First-principles data

rhombohedral V2GaC (space group R3m) by r2SCAN => lowest Γ-point phonon frequency excluding acoustic modes (imaginary reported as negative) 124.8 cm-1
monoclinic Zn2Sb2O7 (space group C2/m) by Hartree-Fock => lowest Γ-point phonon frequency excluding acoustic modes (imaginary reported as negative) 76.01 cm-1
rhombohedral BaLaTe2 (space group R-3m) by r2SCAN => lowest Γ-point phonon frequency excluding acoustic modes (imaginary reported as negative) 82.97 cm-1
D022 VPt3, ε_biax = +3% in the (100) plane by MEAM (force field) => lowest Γ-point phonon frequency excluding acoustic modes (imaginary reported as negative) 119.5 cm-1
AlBP2 (space group Pmn21), +0.75% uniaxial strain along [100] by PBEsol => lowest Γ-point phonon frequency excluding acoustic modes (imaginary reported as negative) 87.78 cm-1, mean κ_lat (T = 300 K) 58.84 W/m-K, lattice thermal conductivity (κ_xx + κ_yy + κ_zz)/3 at room temperature with one isotope per element 59.64 W/m-K
orthorhombic InGa6P7 (space group Imm2), ε_biax = +2.4% in the (001) plane, all other strains zero by r2SCAN => lowest Γ-point phonon frequency excluding acoustic modes (imaginary reported as negative) 62.48 cm-1
rhombohedral KTlI2 (space group R3m), in the RbTlI2 lattice by r2SCAN => lowest Γ-point phonon frequency excluding acoustic modes (imaginary reported as negative) 33.33 cm-1, average electronic part of the relative permittivity 3.513, isotropically averaged refractive index n(λ → ∞) 1.874, n_e − n_o -0.015
monoclinic VNi5 (space group C2/m), +0.5% [001] uniaxial strain by r2SCAN => lowest Γ-point phonon frequency excluding acoustic modes (imaginary reported as negative) 181.2 cm-1
rhombohedral KSmSe2 (space group R-3m) by CHGNet 0.3.0 (machine-learned potential) => lowest Γ-point phonon frequency excluding acoustic modes (imaginary reported as negative) 61.50 cm-1
hexagonal TaNiP (space group P63/mmc) by HSE06 => lowest Γ-point phonon frequency excluding acoustic modes (imaginary reported as negative) 95.78 cm-1
orthorhombic Y3GaO6 (space group Cmc21), under 8 GPa by r2SCAN => lowest Γ-point phonon frequency excluding acoustic modes (imaginary reported as negative) 95.74 cm-1
rhombohedral Ba2Rh2Al (space group R-3m) by PBEsol => lowest Γ-point phonon frequency excluding acoustic modes (imaginary reported as negative) 35.22 cm-1
trigonal ZrSn3S6Te2 (space group P3m1) by rVV10 => lowest Γ-point phonon frequency excluding acoustic modes (imaginary reported as negative) 16.41 cm-1
Sr2MgAu (space group Amm2) by PET-OMat-S (machine-learned potential) => lowest Γ-point phonon frequency excluding acoustic modes (imaginary reported as negative) 53.12 cm-1
tetragonal RhCu7 (space group P4/mmm) by PET-OMAD-S (machine-learned potential) => lowest Γ-point phonon frequency excluding acoustic modes (imaginary reported as negative) 119.4 cm-1
Mg5SSe4 (space group I4/mmm), +0.75% biaxial strain in the (001) plane by r2SCAN => lowest Γ-point phonon frequency excluding acoustic modes (imaginary reported as negative) 69.73 cm-1, average electronic part of the relative permittivity 5.577, isotropically averaged refractive index n(λ → ∞) 2.362, n_e − n_o -0.010
Mo2P3 (space group P-6m2), +1.5% biaxial strain in the (0001) plane by r2SCAN => lowest Γ-point phonon frequency excluding acoustic modes (imaginary reported as negative) 143.7 cm-1
BiCrF6 (space group R-3) by HSE06 (remark: doubtful: it relaxed to a cell whose proportions differ from the given one's by over 8%) => lowest Γ-point phonon frequency excluding acoustic modes (imaginary reported as negative) 71.11 cm-1
tetragonal Ta4W3 (space group I4/mmm) by PBEsol => lowest Γ-point phonon frequency excluding acoustic modes (imaginary reported as negative) 55.16 cm-1
PtPd2 (space group P-3m1), +3% biaxial strain in the (0001) plane by optB88-vdW => lowest Γ-point phonon frequency excluding acoustic modes (imaginary reported as negative) 83.61 cm-1
trigonal InGaPSb (space group P3m1) by PBEsol => lowest Γ-point phonon frequency excluding acoustic modes (imaginary reported as negative) 43.00 cm-1
trigonal ZnSnSe (space group P3m1), in the HgSnSe lattice by HSE06 => lowest Γ-point phonon frequency excluding acoustic modes (imaginary reported as negative) 47.51 cm-1
orthorhombic MgZr3N (space group Pmmm), ε_biax = -3.6% in the (100) plane by r2SCAN => lowest Γ-point phonon frequency excluding acoustic modes (imaginary reported as negative) 145.9 cm-1
ZrNbP2 (space group R3m) by PBEsol => lowest Γ-point phonon frequency excluding acoustic modes (imaginary reported as negative) 174.3 cm-1, ρ_ab (phonon-limited, 300 K) 41.55 μΩ·cm, phonon-limited electrical resistivity ρ_c at room temperature 32.97 μΩ·cm, electron-phonon coupling strength λ 0.591, electron mean free path at room temperature 3.651 nm
tetragonal YPdAgGe2 (space group I-4m2) by r2SCAN => lowest Γ-point phonon frequency excluding acoustic modes (imaginary reported as negative) 82.17 cm-1
rhombohedral GaBAs2 (space group R3m) by PBEsol => lowest Γ-point phonon frequency excluding acoustic modes (imaginary reported as negative) 81.31 cm-1
tetragonal Re2CoZn (space group P4mm), in the Mn2CoZn lattice by r2SCAN => lowest Γ-point phonon frequency excluding acoustic modes (imaginary reported as negative) 131.7 cm-1
tetragonal Rh5Ni (space group P4/mmm), +2% [001] uniaxial strain by HSE06 => lowest Γ-point phonon frequency excluding acoustic modes (imaginary reported as negative) 92.85 cm-1
monoclinic BiSAt (space group P21/m) by rVV10 => lowest Γ-point phonon frequency excluding acoustic modes (imaginary reported as negative) 36.61 cm-1
RbAuS (space group Cmcm), on the lattice of KAuS by PBEsol => lowest Γ-point phonon frequency excluding acoustic modes (imaginary reported as negative) 41.18 cm-1
tetragonal CdHg3Te4 (space group I-42m), shear strain of +4.5% between the [001] and [110] directions by PBEsol => lowest Γ-point phonon frequency excluding acoustic modes (imaginary reported as negative) 20.61 cm-1
cubic TiMnCoGe (space group F-43m) by PET-OMat-S (machine-learned potential) => lowest Γ-point phonon frequency excluding acoustic modes (imaginary reported as negative) 227.4 cm-1